Within HSE06, on the structure from r2SCANh, rhombohedral ZnInAsTe (R3m, No. 160) is found to have an ε_∞ (HSE06) of 9.42.
Within HSE06, on the structure from r2SCAN+rVV10, orthorhombic CdTi2O5 (Cmcm, No. 63) is found to have an ε_∞ (HSE06) of 4.64.
Within HSE06, on the structure from r2SCANh, orthorhombic PbGa2O5 (Cmcm, No. 63) is found to have an ε_∞ (HSE06) of 4.18.
rhombohedral ordered Ga0.5Al0.5Sb (R3m, No. 160) was studied in HSE06, on the structure from r2SCAN+rVV10, where its ε_∞ (HSE06) equals 11.74.
Within HSE06, on the structure from r2SCAN, trigonal Ba2AlSn2F11 (P32, No. 145) is found to have an ε_∞ (HSE06) of 2.55.
CdGa2Se4 (I4/m) was studied in HSE06, on the structure from r2SCAN+rVV10, where its ε_∞ (HSE06) equals 6.49. In experiments on CdGa2Se4 (I-4), the electronic permittivity is 6.2 (along c).
Hg2GeSiP4 (I-4) was studied in HSE06, on the structure from r2SCANh, where its ε_∞ (HSE06) equals 11.54.
Within HSE06, on the structure from r2SCAN, monoclinic K2WO4 (C2/m, No. 12) is found to have an ε_∞ (HSE06) of 2.48.
Within HSE06, on the structure from r2SCAN+U, tetragonal Sr2NiMoO6 (I4/m, No. 87) is found to have an ε_∞ (HSE06) of 4.73.
trigonal Cd3Nb6O11 (P-3m1, No. 164) was studied in HSE06, on the structure from r2SCAN+rVV10, where its ε_∞ (HSE06) equals 7.55.
monoclinic BaW2O6 (C2/m, No. 12) was studied in HSE06, on the structure from r2SCANh, where its ε_∞ (HSE06) equals 4.31.
antifluorite Rb2O was studied in HSE06, on the structure from r2SCAN+rVV10, where its ε_∞ (HSE06) equals 2.97.